Q: What does PET-MAD-S 1.6 (machine-learned potential) give for Pd3Se4 (C2/m) (-1.5% strain along the [100] axis, no transverse cell relaxation)?
A: The strain energy E_s is 1.405 meV per atom and the uniaxial stress σ (positive in tension) is -1.551 GPa.